DFT results

Q: What does ωB97M-V//ωB97X-D3(BJ) give for gaseous GaCl2(hmds) (name: (bis(trimethylsilyl)amido)dichlorogallium)?
A: The Ga 4s share of the extra electron's orbital in the relaxed anion is 33 %, the Ga 4p share of the extra electron's orbital in the relaxed anion is 28 %, the Cl 3p share of the extra electron's orbital in the relaxed anion is 21 %, the N 2p share of the extra electron's orbital in the relaxed anion is 7 %, the share of the extra electron's orbital in the relaxed anion that lies outside the free atoms' occupied shells is 6 % and the root-mean-square radius of the extra electron's orbital in the relaxed anion is 2.1 Å.